| Compound | Symmetry | Case | Method | Remark | Result |
|---|---|---|---|---|---|
| reaction Al(C2H5)* → Al* + C2H5* on Al/Cu-terminated θ-CuAl2(101) | - | - | r2SCAN+rVV10//rev-vdW-DF2 | the same calculation in rev-vdW-DF2 missed its lab check | activation energy from the adsorbed reactant 0.78 eV |
| monoclinic HfO$_{2}$ | - | nearest-neighbor $\mathrm{C_{O}}$–$\mathrm{La_{Hf}}$ pair, on the O site with 4 Hf neighbours at a mean 2.20 Å, net spin 0 μB at charge -1 and 1 μB at charge -2, in a metastable form at charge -2 | HSE06 + one-dimensional multiphonon theory | a lower electronic state was found; from an extrapolated curve; such values missed their lab check badly, and real capture can be far faster | electron trapping cross-section at room temperature, direct multiphonon mechanism, trap charge -1 before capture 1.9e-18 cm²; electron trapping cross-section at 150 K, direct multiphonon mechanism, trap charge -1 before capture 5.5e-20 cm²; electron trapping cross-section at 450 K, direct multiphonon mechanism, trap charge -1 before capture 1e-17 cm²; C$_{n}$ (300 K, direct multiphonon capture, defect charge q = -1 before capture) 1.8e-11 cm³/s; apparent activation energy for thermally activated electron capture, from σ$_{n}$(T) near 300 K, capture at charge -1 0.12 eV |
| S transport along the coincidence interface of Cu(111) with SiO$_{2}$(0001) (α-quartz, O-terminated) | - | matched at 4:1 surface cells, rotated by 0°, SiO2 strained by 2.8% and 2.8% | DFT (PBEsol) | the same calculation in r2SCAN missed its lab check; an idealized interface | total activation energy for diffusion along [-101] 1.33 eV; total activation energy for diffusion along [1-21] 1.33 eV |
| clean Ru(0001) | - | band of the umbrella of CH3 bonded to Al (one mode per cell) at the reacting site after the step AlMe3 → AlMe2* + Me*, 1.0 nm² cell | rev-vdW-DF2 | such values missed their lab check in r2SCAN+rVV10; the product may have lower forms | harm. freq. 1167 cm^-1 |
| NTi | Fm-3m | vanadium substitutional on Ti | RPBE on r2SCAN geometries | not checked against measurements | heat of solution of vanadium (references: bulk V and bulk Ti) 1.40 eV |
| clean Ir(111) | - | O atom (bonded to C; O-C 1.18 Å; one of 4 alike) of intact adsorbed dicobalt hexacarbonyl tert-butylacetylene, coverage 0.63 per nm² | r2SCAN+rVV10 | partly dissociated, with a bond stretched by over 18%; at best metastable, as a reacted form is lower | height relative to the topmost heavy atom of the surface before adsorption 2.8 Å |
| pristine (-111) facet of m-ZrO$_{2}$ | - | Cl atom (bonded to Al) of intact adsorbed AlCl3, coverage 0.75 per nm² | PBEsol ΔSCF on r2SCAN+rVV10 geometries | its lab check passed, but had no case like this; at best metastable, as a reacted form is lower | Cl 2p3/2 core ionization energy (relative to the vacuum level of the surface with no adsorbate, calibrated using one experimental peak) 204.04 eV |
| diamond(100)-(2×1), with one H on each dimer atom, after replacing 4.0 H per nm² by F | - | removal of one surface atom as CF(g), 1.01 nm² cell | r2SCAN+rVV10 | not checked against measurements; an upper bound | E$_{removal}$ (easiest site found, any ligands from the surface) 9.21 eV |
| initially bare MgO(100), with O replaced by 2 F at 5.7 per nm² | - | recoil ejection of MgF from the surface, kick along the outward normal to the group MgF as a whole with ligands that it shared with its neighbours, which has 1 Mg-O, 3 Mg-F and 2 F-Mg bonds to the surface and whose Mg lies 0.16 Å below the highest atom, 1.41 nm² cell at 0 K | r2SCAN molecular dynamics | not checked against measurements; the threshold for a recoil of one of its atoms alone could be quite different | recoil energy threshold 16.4 eV; ratio of threshold recoil energy to frozen-atom removal energy 1.63 |
| clean Cu$_{2}$O(111) | - | surface Cu atom (bonded to O, and to O of the adsorbate; 0.6 Å below the adsorbate-free surface's top heavy atom) beside intact adsorbed HCOOH, coverage 0.81 per nm² | r2SCAN ΔSCF on r2SCAN+rVV10 geometries | its lab check passed, but had no case like this; another termination may be more stable; the surface is metastable, as it has a lower form; partly dissociated, with a bond stretched by over 18%; includes a rearrangement of the slab; its calibration, in a metal, may not carry over; less sure for a transition metal in a compound | Cu 2p3/2 core ionization energy (relative to the vacuum level of the surface with no adsorbate, calibrated using one experimental peak) 937.60 eV |
| reaction Zr(CH3O)(MeCp)2(CH3)* → Zr(cyclo[C(CH2)CHCHCHCH])(CH3O)(MeCp)(CH3)* + H* on Si-terminated ZrSi2(021) (axes c < a < b) | - | - | optB88-vdW//rev-vdW-DF2 | this method puts whole depositions too far uphill | ΔE$_{rxn}$ (species adsorbed separately) -0.09 eV |
| reaction PtF6(g) + 3 chd(g) → Pt(s) + 3 C6H6(g) + 6 HF(g) | - | chd: 1,3-cyclohexadiene | optB88-vdW//rev-vdW-DF2 | this method missed its lab check, putting depositions too far uphill | electronic reaction energy ΔE$_{r}$ -8.94 eV; reaction Gibbs energy at 200 °C with all gaseous species at partial pressures of 1 bar -12.27 eV; reaction Gibbs energy at 300 °C with all gaseous species at partial pressures of 1 bar -12.92 eV; reaction Gibbs energy at 400 °C with all gaseous species at partial pressures of 1 bar -13.58 eV |
| Zn interstitial near the interface of noncrystalline SiO$_{2}$ on noncrystalline InGaZnO$_{4}$ (model 2) | - | 0.7 Å into the amorphous SiO2 from interface 1, bonded to 4 O at charge +2, bonded to 4 O at charge 0 | hybrid DFT (HSE06) | one site in one model; a metastable level; includes a wider rearrangement of the stack; this method missed its lab check | (+1/0) charge transition level above the VBM of amorphous InGaZnO$_{4}$ 2.03 eV; trap level (+1/0) below E$_{C}$ of a-InGaZnO$_{4}$ 0.60 eV; (+1/0) charge transition level above the VBM of amorphous SiO$_{2}$ 3.46 eV; trap level (+1/0) below E$_{C}$ of a-SiO$_{2}$ 4.01 eV |
| amorphous Si$_{2}$N$_{2}$O surface with NH$_{2}$, OH and NH densities of 1.7, 3.4 and 3.4 nm⁻², respectively | - | Cl atom (bonded to Hf; one of 4 alike) of intact adsorbed HfCl4, coverage 0.85 per nm² | r2SCAN+rVV10 | one small patch, and a learned potential made the glass; the surface is metastable, as it has a lower form | Cl–Hf bond length 2.34 Å; height relative to the topmost heavy atom of the surface before adsorption 2.6 Å |
| LaF$_{3}$ (0001) | - | ligand transfer F* + NbCl5 → Cl* + NbFCl4, which hands Cl to a top La atom (originally bonded to 9 F), 1.33 nm² cell | ωB97M-V//r2SCAN+rVV10 | r2SCAN+rVV10 missed its lab check on barriers; a higher saddle may lie on the way; a lower path may exist; a more strongly bound state lies off this path | maximum energy climb along the path through desorption, from any state to a later one 1.35 eV |
| gaseous Hf(OEt)3 | - | name: triethoxohafnium | binary-encounter-Bethe (BEB) theory on G0W0 levels//ωB97X-D3(BJ) | not checked against measurements | total electron ionization (EI) cross-section maximum 28.6 Å²; electron impact energy at maximum σ$_{ion}$ 76 eV |
| NTi$_{2}$ | P4$_{2}$/mnm | vacancy-assisted Zr migration, on Ti's site, paired with a vacancy of Ti, rich limits set by the pure elements or spontaneous vacancies, ignoring other compounds | DFT (r2SCAN) | this method missed its lab check; diffusion in real samples may be far faster | Q with thermal equilibrium vacancies (Ti-rich limit) 6.11 eV; Q with thermal equilibrium vacancies (N-rich limit) 3.91 eV |
| h-BN | P6$_{3}$/mmc | nearest-neighbor $\mathrm{Mg_{B}}$–$\mathrm{Mg_{B}}$ pair, at the measured lattice, charge 0, atom: Mg with 4 N at 1.98 to 2.24 Å, part of the defect | DFT (r2SCAN) | - | QTAIM atomic charge of Mg in the ground state 1.63 e |
| reaction Rh(C2H4)2(acac)* → Rh(C2H4)(acac)* + C2H4* on Rh(111) precovered with 11.4 Al per nm² | - | 1.57 nm² cell, acac: acetylacetonate | harmonic transition-state theory on optB88-vdW//rev-vdW-DF2 | the same calculation in rev-vdW-DF2 missed its lab check on clean surfaces' barriers; the surface itself rearranges; it may split as it lands; the layer has a lower arrangement that the search missed; the barrier may be far too high, as the path may not begin at the reactant's lowest pose; the search may have missed a lower arrangement of the layer; may be too fast, as any rise to the separated fragments isn't counted | log10(k$_{1}$/s⁻¹), forward step, T = 200 °C 1.7; log10(k$_{1}$/s⁻¹), forward step, T = 300 °C 3.9; log10(k$_{1}$/s⁻¹), forward step, T = 400 °C 5.4 |
| interstitial hydrogen near the interfaces of SiO$_{2}$ with the two polar faces of GaN | - | 4.8 Å into the GaN from interface 2, the N face, (000-1), of GaN against SiO2, bonded to 1 N at charge +1, bonded to 3 Ga at charge -1 | HISS | one site in one model; the same calculation in HSE06 missed its lab check | Hubbard U of the defect level, U_eff, with q = 0 as the middle charge state -1.81 eV |
| solid Cr(C6H6FN)(CO)3 (C6H6FN has SMILES Nc1ccc(F)cc1) | - | molecular crystal, space group Pnma, 4 formula units per primitive cell | PBE0-D4//rev-vdW-DF2 | the same calculation in rev-vdW-DF2 missed its lab check on differences between like compounds | static sublimation energy without vibrational contributions 119.6 kJ/mol; enthalpy of sublimation at 298 K 113.0 kJ/mol; D4 dispersion correction to the static sublimation energy 91.9 kJ/mol |
| beta-N$_{4}$Si$_{3}$ | P6$_{3}$/m | nearest-neighbor $\mathrm{Hf_{Si}}$–$\mathrm{O_{i}}$ pair, charge -1, spin 1/2, about C1 symmetry, nucleus: Si with 4 N at 1.70 to 1.74 Å, 2.98 Å from the atom with the most spin | DD-PBE0 on HSE06 geometries | this charge is never the stable one | spin-up minus spin-down electron count in the atom's Voronoi cell 0.008 electrons |
| alpha-Al$_{2}$O$_{3}$ | R-3c | $\mathrm{Ni_{Al}}$, charge 0, spin 1/2, about C1 symmetry, nucleus: Al with 6 O at 1.84 to 1.98 Å, 3.49 Å from the atom with the most spin | hybrid DFT (HSE06) | - | quadrupole coupling constant C$_{Q}$(²⁷Al) 2.38 MHz; asymmetry parameter η 0.67; spin-up minus spin-down electron count in the atom's Voronoi cell 0.002 electrons; l = 1 component of the spin population in the atom's PAW sphere 0.001 electrons; N$_{d}$↑ − N$_{d}$↓ in the atom's PAW sphere 0.001 electrons |
| cubic O$_{3}$Y$_{2}$ | Ia-3 | $\mathrm{Zr_{Y}}$, on the Y site with 6 O neighbours at a mean 2.28 Å, net spin 1 μB at charge 0 and 0 μB at charge -1, in a metastable form at charge 0 | DFT (r2SCAN) | the host also self-traps holes; such values missed their lab check | emission bandwidth at 0 K for hole capture by a center of charge -1 0.49 eV |
| low quartz (O$_{2}$Si) | - | nearest-neighbor $\mathrm{Ge_{Si}}$–$\mathrm{Na_{i}}$ pair, net spin 1 μB at charge 0 and 0 μB at charge -1, in a metastable form at charge 0 | DD-r2SCAN | it has rearranged away from the named sites; one charge is never the lowest (negative U); such values missed their lab check | reorganization energy in charge state 0, from the optimized geometry of charge state -1 1.43 eV; Huang-Rhys parameter for charge state 0, from the relaxed geometry of charge state -1 38; effective phonon frequency ħΩ for charge state 0 in the 0/-1 configuration coordinate diagram 31 meV; reorganization energy in charge state -1, from the optimized geometry of charge state 0 1.53 eV; Huang-Rhys parameter for charge state -1, from the relaxed geometry of charge state 0 40; effective phonon frequency ħΩ for charge state -1 in the 0/-1 configuration coordinate diagram 32 meV |
| NbSi$_{2}$ | P6$_{2}$22 | $\mathrm{Cu_{Nb}}$, rich limits set by the pure elements or spontaneous vacancies, ignoring other compounds | PBEsol on r2SCAN geometries | not checked against measurements | defect formation energy of dissolved Cu, Nb-rich chemical potentials, bulk Cu reference 3.29 eV; defect formation energy of dissolved Cu, Si-rich chemical potentials, bulk Cu reference 1.31 eV |
| clean Nb(110) | - | reaction H2O → OH* + H* (dissociative adsorption), 1.23 nm² cell | rev-vdW-DF2//r2SCAN+rVV10 | not checked against measurements | pre-reaction adsorption energy, negative when bound -0.68 eV; energy of the product relative to the separated reactants -2.90 eV |
| hydroxylated hexagonal La2O3(0001), with 10.0 OH per nm² | - | Cl atom (in AlClHO; bonded to Al; accepting an H bond from O) of the adsorbed product of the step O-AlMeCl* + H2O → O-AlCl(OH)* + CH4 (earlier: AlMe2Cl monomer binds at O-H and loses Me as CH4), coverage 0.83 per nm² | HSE06 ΔSCF on r2SCAN+rVV10 geometries | not checked against measurements; one of several forms of this termination; the surface is metastable, as it has a lower form; the product may have lower forms; a little less sure, as it converged slowly | Cl 2p3/2 core-level shift vs. gas-phase dimethylaluminum chloride (Cl bonded to Al) -2.35 eV |
| gas-phase formation of Ti(CH$_{3}$O)$_{2}$F$_{2}$ and HF from Ti(CH$_{3}$O)F$_{3}$ and CH$_{3}$OH by protonolysis | - | - | PW6B95-D3(BJ)//ωB97X-D3(BJ) | the same calculation in ωB97M-V missed its lab check on activation energies; the saddle lies below the separated products | enthalpic barrier at 298 K from infinitely separated reactants along the singlet reaction path 21.5 kJ/mol |
| CHCHN adsorbed on Al-terminated NiAl(100) | - | - | r2SCAN+rVV10//rev-vdW-DF2 | the same calculation in rev-vdW-DF2 missed its lab check | formation energy taking CH$_{4}$(g), NH$_{3}$(g) and H$_{2}$(g) as reference states 1.20 eV |
| non-crystalline Hf$_{2}$Si$_{2}$O$_{5}$N$_{2}$ | - | reaction Si-N + HBr → Si-Br + H-N of one molecule with one Si-N bond, at one 1.75 Å bond picked for a low transition state and as typical, with the attacked Si bonded to 2 O and 2 N, and the leaving N to 3 Si at angles of 110° and 120° to the bond | r2SCAN+rVV10 | this method missed its lab check on reaction energies; a learned potential made the glass; other bonds change too; the search is unsure in glasses with a metal; the attacked bond doesn't fully break | reaction energy relative to the gas-phase molecule and the pristine glass (negative = exothermic) 0.91 eV |
| amorphous InGaZnO_x (In/Ga/Zn molar ratio 3/2/1) | - | defect-free, quenched sample 5 | HSE06 ΔSCF on r2SCAN geometries | such values missed their lab check; a learned potential made the glass | avg. O 1s − In 3d BE separation shift (sample minus In$_{2}$O$_{3}$ crystal) 0.07 eV; change in mean [BE(O 1s) − BE(Ga 2p)] vs. crystalline β-Ga$_{2}$O$_{3}$ -0.33 eV; avg. O 1s − Zn 2p BE separation shift (sample minus ZnO crystal) -0.29 eV |